First-principles data

hexagonal TiIrSi [P6̄2m, hexagonal] by SCAN+rVV10 => volume 14 Å³/atom